{"formula": "Y₂CuInS₄", "sg": "No. 63", "xc": "r²SCAN", "per-axis rms displacement of Y atoms from equilibrium at 0 K [Å]": 0.040, "per-axis rms displacement of Cu atoms from equilibrium at 0 K [Å]": 0.051, "per-axis rms displacement of In atoms from equilibrium at 0 K [Å]": 0.059, "per-axis rms displacement of S atoms from equilibrium at 0 K [Å]": 0.053}
{"formula": "Y₅Ni₂Bi", "sg": "No. 140", "xc": "r²SCAN", "per-axis rms displacement of Y atoms from equilibrium at 0 K [Å]": 0.046, "per-axis rms displacement of Ni atoms from equilibrium at 0 K [Å]": 0.052, "per-axis rms displacement of Bi atoms from equilibrium at 0 K [Å]": 0.035}
{"formula": "Ba₃Mg₂As₄", "sg": "No. 12", "xc": "r2SCAN+rVV10", "per-axis rms displacement of Ba atoms from equilibrium at 0 K [Å]": 0.041, "per-axis rms displacement of Mg atoms from equilibrium at 0 K [Å]": 0.058, "per-axis rms displacement of As atoms from equilibrium at 0 K [Å]": 0.045}
{"formula": "Zr(AsO4)F", "sg": "C2/m", "xc": "r²SCAN", "per-axis rms displacement of Zr atoms from equilibrium at 0 K [Å]": 0.033, "per-axis rms displacement of As atoms from equilibrium at 0 K [Å]": 0.033, "per-axis rms displacement of O atoms from equilibrium at 0 K [Å]": 0.060, "per-axis rms displacement of F atoms from equilibrium at 0 K [Å]": 0.063}
{"formula": "reidite (ZrSiO4)", "sg": "I41/a", "xc": "r²SCAN", "per-axis rms displacement of Zr atoms from equilibrium at 0 K [Å]": 0.031, "per-axis rms displacement of Si atoms from equilibrium at 0 K [Å]": 0.038, "per-axis rms displacement of O atoms from equilibrium at 0 K [Å]": 0.050}
{"formula": "Pb₂Hg₄O(NO₃)₆", "sg": "No. 227", "xc": "r²SCAN", "per-axis rms displacement of Pb atoms from equilibrium at 0 K [Å]": 0.043, "per-axis rms displacement of Hg atoms from equilibrium at 0 K [Å]": 0.044, "per-axis rms displacement of N atoms from equilibrium at 0 K [Å]": 0.063, "per-axis rms displacement of O atoms from equilibrium at 0 K [Å]": 0.078}
{"formula": "Ca₂MgP₂", "sg": "No. 36", "xc": "r²SCAN", "per-axis rms displacement of Ca atoms from equilibrium at 0 K [Å]": 0.054, "per-axis rms displacement of Mg atoms from equilibrium at 0 K [Å]": 0.056, "per-axis rms displacement of P atoms from equilibrium at 0 K [Å]": 0.052}
{"formula": "Fe5Si", "sg": "P-3m1", "xc": "r²SCAN", "per-axis rms displacement of Fe atoms from equilibrium at 0 K [Å]": 0.039, "per-axis rms displacement of Si atoms from equilibrium at 0 K [Å]": 0.051}
{"formula": "Fe₃Al₂B₂", "sg": "No. 65", "xc": "r²SCAN", "per-axis rms displacement of Fe atoms from equilibrium at 0 K [Å]": 0.038, "per-axis rms displacement of Al atoms from equilibrium at 0 K [Å]": 0.048, "per-axis rms displacement of B atoms from equilibrium at 0 K [Å]": 0.053}
{"formula": "Sr2P2TeO9", "sg": "P-1", "xc": "r²SCAN", "per-axis rms displacement of Sr atoms from equilibrium at 0 K [Å]": 0.043, "per-axis rms displacement of P atoms from equilibrium at 0 K [Å]": 0.042, "per-axis rms displacement of Te atoms from equilibrium at 0 K [Å]": 0.033, "per-axis rms displacement of O atoms from equilibrium at 0 K [Å]": 0.061}
{"formula": "NaFeMo₂O₈ (sodium iron double molybdate)", "sg": "No. 15", "xc": "r2SCAN+U", "per-axis rms displacement of Na atoms from equilibrium at 0 K [Å]": 0.074, "per-axis rms displacement of Fe atoms from equilibrium at 0 K [Å]": 0.042, "per-axis rms displacement of Mo atoms from equilibrium at 0 K [Å]": 0.037, "per-axis rms displacement of O atoms from equilibrium at 0 K [Å]": 0.066}
{"formula": "Cs₃Tb₂Br₉", "sg": "No. 167", "xc": "r2SCAN+rVV10", "per-axis rms displacement of Cs atoms from equilibrium at 0 K [Å]": 0.055, "per-axis rms displacement of Tb atoms from equilibrium at 0 K [Å]": 0.040, "per-axis rms displacement of Br atoms from equilibrium at 0 K [Å]": 0.056}
{"formula": "Cu7Si", "sg": "Fm-3m", "xc": "r²SCAN", "per-axis rms displacement of Cu atoms from equilibrium at 0 K [Å]": 0.043, "per-axis rms displacement of Si atoms from equilibrium at 0 K [Å]": 0.052}
{"formula": "BaCu(PO₄)F", "sg": "No. 19", "xc": "r²SCAN", "per-axis rms displacement of Ba atoms from equilibrium at 0 K [Å]": 0.039, "per-axis rms displacement of Cu atoms from equilibrium at 0 K [Å]": 0.042, "per-axis rms displacement of P atoms from equilibrium at 0 K [Å]": 0.040, "per-axis rms displacement of O atoms from equilibrium at 0 K [Å]": 0.060, "per-axis rms displacement of F atoms from equilibrium at 0 K [Å]": 0.065}
{"formula": "Pt₂CuIn", "sg": "No. 123", "xc": "r²SCAN", "per-axis rms displacement of Pt atoms from equilibrium at 0 K [Å]": 0.031, "per-axis rms displacement of Cu atoms from equilibrium at 0 K [Å]": 0.045, "per-axis rms displacement of In atoms from equilibrium at 0 K [Å]": 0.034}
{"formula": "Ba2AgSb", "sg": "Fm-3m", "xc": "r2SCAN+rVV10", "per-axis rms displacement of Ba atoms from equilibrium at 0 K [Å]": 0.044, "per-axis rms displacement of Ag atoms from equilibrium at 0 K [Å]": 0.057, "per-axis rms displacement of Sb atoms from equilibrium at 0 K [Å]": 0.043}
{"formula": "MnFeSe2", "sg": "P-4m2", "xc": "r2SCAN+rVV10", "per-axis rms displacement of Mn atoms from equilibrium at 0 K [Å]": 0.049, "per-axis rms displacement of Fe atoms from equilibrium at 0 K [Å]": 0.049, "per-axis rms displacement of Se atoms from equilibrium at 0 K [Å]": 0.046}
{"formula": "Zn3(AsO4)2", "sg": "P21/c", "xc": "r²SCAN", "per-axis rms displacement of Zn atoms from equilibrium at 0 K [Å]": 0.044, "per-axis rms displacement of As atoms from equilibrium at 0 K [Å]": 0.035, "per-axis rms displacement of O atoms from equilibrium at 0 K [Å]": 0.060}
{"formula": "LiNbO2", "sg": "P63/mmc", "xc": "r²SCAN", "per-axis rms displacement of Li atoms from equilibrium at 0 K [Å]": 0.087, "per-axis rms displacement of Nb atoms from equilibrium at 0 K [Å]": 0.028, "per-axis rms displacement of O atoms from equilibrium at 0 K [Å]": 0.050}
{"formula": "La₂ZnO₄", "sg": "No. 62", "xc": "r²SCAN", "per-axis rms displacement of La atoms from equilibrium at 0 K [Å]": 0.033, "per-axis rms displacement of Zn atoms from equilibrium at 0 K [Å]": 0.045, "per-axis rms displacement of O atoms from equilibrium at 0 K [Å]": 0.061}
{"formula": "K₃Ho(PO₄)₂", "sg": "No. 11", "xc": "r²SCAN", "per-axis rms displacement of K atoms from equilibrium at 0 K [Å]": 0.058, "per-axis rms displacement of Ho atoms from equilibrium at 0 K [Å]": 0.032, "per-axis rms displacement of P atoms from equilibrium at 0 K [Å]": 0.040, "per-axis rms displacement of O atoms from equilibrium at 0 K [Å]": 0.061}
{"formula": "CaAl₂Si₂O₈ (CAS2)", "sg": "No. 165", "xc": "r²SCAN", "per-axis rms displacement of Ca atoms from equilibrium at 0 K [Å]": 0.049, "per-axis rms displacement of Al atoms from equilibrium at 0 K [Å]": 0.044, "per-axis rms displacement of Si atoms from equilibrium at 0 K [Å]": 0.041, "per-axis rms displacement of O atoms from equilibrium at 0 K [Å]": 0.057}
{"formula": "NbPt2", "sg": "Immm", "xc": "r²SCAN", "per-axis rms displacement of Nb atoms from equilibrium at 0 K [Å]": 0.033, "per-axis rms displacement of Pt atoms from equilibrium at 0 K [Å]": 0.028}
{"formula": "CdMn₃Br₈", "sg": "No. 166", "xc": "r2SCAN+U+rVV10", "per-axis rms displacement of Cd atoms from equilibrium at 0 K [Å]": 0.047, "per-axis rms displacement of Mn atoms from equilibrium at 0 K [Å]": 0.054, "per-axis rms displacement of Br atoms from equilibrium at 0 K [Å]": 0.049}
{"formula": "LT-zirconium molybdate", "xc": "r²SCAN", "per-axis rms displacement of Zr atoms from equilibrium at 0 K [Å]": 0.036, "per-axis rms displacement of Mo atoms from equilibrium at 0 K [Å]": 0.038, "per-axis rms displacement of O atoms from equilibrium at 0 K [Å]": 0.071}
{"formula": "WZ aluminum arsenide", "xc": "r²SCAN", "per-axis rms displacement of Al atoms from equilibrium at 0 K [Å]": 0.052, "per-axis rms displacement of As atoms from equilibrium at 0 K [Å]": 0.041}
{"formula": "Rb₂NiF₆ (rubidium hexafluoronickelate(IV))", "sg": "No. 225", "xc": "r2SCAN+U", "per-axis rms displacement of Rb atoms from equilibrium at 0 K [Å]": 0.052, "per-axis rms displacement of Ni atoms from equilibrium at 0 K [Å]": 0.044, "per-axis rms displacement of F atoms from equilibrium at 0 K [Å]": 0.069}
{"formula": "Na3As-type lithium phosphide", "xc": "r²SCAN", "per-axis rms displacement of Li atoms from equilibrium at 0 K [Å]": 0.094, "per-axis rms displacement of P atoms from equilibrium at 0 K [Å]": 0.053}
{"formula": "Co₆Al₅Si", "sg": "No. 65", "xc": "r²SCAN", "per-axis rms displacement of Co atoms from equilibrium at 0 K [Å]": 0.037, "per-axis rms displacement of Al atoms from equilibrium at 0 K [Å]": 0.045, "per-axis rms displacement of Si atoms from equilibrium at 0 K [Å]": 0.046}
{"formula": "LiCrS2", "sg": "P-3m1", "xc": "r²SCAN", "per-axis rms displacement of Li atoms from equilibrium at 0 K [Å]": 0.100, "per-axis rms displacement of Cr atoms from equilibrium at 0 K [Å]": 0.041, "per-axis rms displacement of S atoms from equilibrium at 0 K [Å]": 0.048}
{"formula": "K2CdP2O7", "sg": "C2/c", "xc": "r²SCAN", "per-axis rms displacement of K atoms from equilibrium at 0 K [Å]": 0.061, "per-axis rms displacement of Cd atoms from equilibrium at 0 K [Å]": 0.038, "per-axis rms displacement of P atoms from equilibrium at 0 K [Å]": 0.043, "per-axis rms displacement of O atoms from equilibrium at 0 K [Å]": 0.063}
{"formula": "Y3Pd2Si3", "sg": "Cmcm", "xc": "r²SCAN", "per-axis rms displacement of Y atoms from equilibrium at 0 K [Å]": 0.038, "per-axis rms displacement of Pd atoms from equilibrium at 0 K [Å]": 0.040, "per-axis rms displacement of Si atoms from equilibrium at 0 K [Å]": 0.051}